Calculated properties

crystal  case  functional  remark  result
ZnO  defect pair of a silver-for-zinc substitution and an oxygen vacancy defect (Ag_Zn–Vac_O), energetically preferred configuration in each charge state  HSE06  not checked against measurements  relaxation volume (charge +2, Fermi level at the valence band top) 17.8 Å³; relaxation volume (charge +2, Fermi level at the conduction band bottom) 22.9 Å³; slope of the formation energy with tensile biaxial strain in the (001) plane (charge +2, Fermi level at the valence band top) -270 meV/%; slope of the formation energy with tensile strain under uniaxial stress along [100] (charge +2, Fermi level at the valence band top, minimum over orientations) -112 meV/%; slope of the formation energy with tensile strain under uniaxial stress along [100] (charge +2, Fermi level at the valence band top, maximum over orientations) -58 meV/%
C2H2 adsorbed on Ni-terminated δ-Ni2Si(100) (axes b < a < c) precovered with 19.1 Si per nm²  1.05 nm² cell  rev-vdW-DF2  the surface itself rearranges; the layer rearranges into a lower form than its reference; an adsorbed state may be short-lived  shortest bond from adsorbate C to surface Si 1.86 Å; C-H bond length within the adsorbate 1.10 Å; C-C bond length within the adsorbate 1.35 Å